Calculated properties

According to PBEsol, Ag₄Br₃Cl (space group Amm2) has an average distance d_avg from Br to the 4 nearest atoms of 2.661 angstrom.